Task: estimate the transition-state theory on r2SCAN+rVV10 result for a single Mo adatom on Pt(100) (remark: this method missed its lab check on barriers; the adatom is metastable, as it's lower once it enters or rearranges the surface).
Answer: jump rate per path along the easiest diffusion direction at 25 °C 2.5e-18 s⁻¹, jump rate per path along the easiest diffusion direction at 100 °C 3.1e-12 s⁻¹, jump rate per path along the easiest diffusion direction at 250 °C 2.7e-05 s⁻¹ and jump rate per path along the easiest diffusion direction at 400 °C 0.19 s⁻¹

Task: estimate the rev-vdW-DF2 result for Ni/Si-terminated NiSi(111) with adsorbed HF (remark: this method missed its lab check).
Answer: adsorption energy (negative values indicate binding) -0.24 eV

Task: estimate the DFT-HSE06 result for the Na_i defect in LiNbO3-type LiTaO3 (remark: a lower state may be missing; a further charge may be stable; this method missed its lab check).
Answer: lowest stable charge state 0.00 e

Task: estimate the RPBE ΔSCF on r2SCAN+rVV10 geometries result for a surface Ni atom (bonded to 6 Al and 4 Ni, and to C of the adsorbate; 0.1 Å below the adsorbate-free surface's top heavy atom; one of 2 alike) beside reacted InMe3 (split into C2H6In (on Al and Ni) and CH3 (on Al and Ni)) on bare NiAl(110) (coverage 1.08 per nm²) (remark: its lab check passed, but had no case like this; other products may be lower).
Answer: Ni 2p3/2 core-level binding energy (CLBE, Fermi-level reference, aligned to one measured peak) 852.60 eV and Ni 2p3/2 binding energy shift relative to the substrate peak -0.27 eV

Q: What does rev-vdW-DF2 give for CH3CH(CH2)CH3 adsorbed on Al-terminated Al3Ta(110)?
A: The net atoms-in-molecules (AIM) charge of the adsorbate is -0.74 e, the work function shift on adsorption at 1 adsorbate per 1.4 nm² is 0.18 eV and the top harmonic vibrational frequency of the adsorbed species is 2995 cm⁻¹.

Q: What does harmonic transition-state theory on optB88-vdW//rev-vdW-DF2 give for the reaction Ni(EtCp)* → Ni(cyclo[C(CHCH3)CHCHCHCH])* + H* on Ni(111) (remark: the same calculation in rev-vdW-DF2 missed its lab check on barriers)?
A: The base-10 logarithm of the forward reaction rate constant in s⁻¹ at 200 °C is 5.0, the base-10 logarithm of the forward reaction rate constant in s⁻¹ at 300 °C is 6.4, the base-10 logarithm of the forward reaction rate constant in s⁻¹ at 400 °C is 7.3 and the log₁₀(k_−1/s⁻¹), reverse step, per site with θ = 1 for each reacting adsorbate, T = 300 °C is 6.4.

Q: What does DFT-HSE06 give for Si on Ga's site next to Zn on Ga's site in InGaZnO4 (P2/m) (with its cations ordered, in its lowest form at each charge) (remark: not checked against measurements)?
A: The ΔV_rel (q = +1, E_F = E_V) is 3.7 Å3 and the relaxation volume in charge state +1 with the Fermi level at the conduction band minimum is 7.4 Å3.

Task: estimate the DFT-r2SCAN result for wurtzite AlN with La on 33.3% of the cation sites ((0001) film at -3% biaxial strain, one quasi-random Al32La16N48 cell) (remark: the same calculation in r2SCAN+rVV10 missed its lab check; functionals disagree widely).
Answer: k_t^2 0.0 %

Q: What does a mean-field microkinetic model on r2SCAN+rVV10//rev-vdW-DF2 (worse than guessing on published processes) give for thermal ALD of RhSi on Si-terminated MnP-type RhSi(011) (b < a < c) using Rh(CH2CHCH2)(CO)2 followed by SiH3N(CH3)2 (doses: 10 Pa for 2 s then 100 Pa for 10 s, with 5 s purges) (remark: this model missed its lab check; growth from the precursor alone may be false; the model has no sink for the precursor's carbon, so any that stays limits growth; unlimited, CVD-like growth from an endless supply of gas, with solid C favoured; the amount may depend on the film's assumed reach)?
A: The net growth per cycle (GPC) of Rh at 400 °C is 14 atoms/nm² and the net growth per cycle (GPC) of Si at 400 °C is 19 atoms/nm².

Q: What does HSE06 on r2SCAN geometries give for an O atom (bonded to 2 In and 2 Ga; 3.09 Å from the defect) at an O vacancy (charge 0; the missing O was bonded to 1 In and 2 Ga; nearest metals Ga at 1.6 Å, In at 2.2 Å, Ga at 3.1 Å, Ga at 3.7 Å and In at 3.8 Å) in amorphous In-Ga-O with In:Ga = 1:1 (remark: such values missed their lab check; a learned potential made the glass)?
A: The ¹⁷O QCC (C_Q) is 2.69 MHz.

Task: estimate the DD-RSH-CAM result for the Ti_i defect in 4H-SiC (#186) (remark: a lower state may be missing; less sure for a partly filled d or f shell; this method missed its lab check).
Answer: (+4/+3) defect level above the top of the valence band 0.32 eV, (+4/+3) defect level below the bottom of the conduction band 3.02 eV, (+3/+2) defect level above the top of the valence band 0.85 eV, (+3/+2) defect level below the bottom of the conduction band 2.49 eV, (+2/+1) defect level above the top of the valence band 2.08 eV and (+2/+1) defect level below the bottom of the conduction band 1.26 eV

Task: estimate the HSE06 on r2SCAN geometries result for the oxygen recoil atom in Al2O3 (corundum lattice, 190-atom box at 0 K, 35.7 eV transferred to an atom with 4 bonds to Al, knock-on direction roughly 3° from [0001], 49° from heading straight at a bonded atom, O atom 4.3 Å ahead lying 0.3 Å off the initial line of flight, single simulation) (remark: not checked against measurements).
Answer: maximum potential energy along the trajectory relative to the perfect crystal 25.62 eV

Task: estimate the RPBE//rev-vdW-DF2 result for Al(N(CH3)2)2Br* → Al(N(CH3)2)Br* + N(CH3)2* on the Al-terminated γ-TiAl(110) surface (remark: this method puts whole depositions too far uphill).
Answer: energy change of the surface reaction, each species adsorbed on its own -0.02 eV

Q: What does CCSD(T)//ωB97X-D3(BJ) give for electron-impact cracking of GaFCl2 gas to GaCl2⁺ + F + 2e⁻ (remark: not checked against measurements)?
A: The thermochemical onset at 0 K is 13.40 eV.

Task: estimate the rev-vdW-DF2 result for Co in place of one Ir atom in the top plane of the Ir(111) surface.
Answer: Δz of Co from the topmost clean-surface atoms (positive outward) -0.06 angstrom, off-center displacement of Co 0.06 angstrom, Co–Ir NN distance 2.62 angstrom, Bader charge of the cobalt atom 0.39 e, change in the slab's magnetic moment 1.7 μB and max. host atom displacement 0.02 angstrom

Task: estimate the RPBE result for RuAl (CsCl prototype), Σ3 (112)[1-10] symmetric tilt grain boundary, Mn on Ru site (Γ = 1/0.87 atoms/nm²) (remark: not checked against measurements).
Answer: free-surface minus interface segregation energy per solute atom (Rice-Wang, negative = embrittling), with the most stable site on either fracture surface -0.70 eV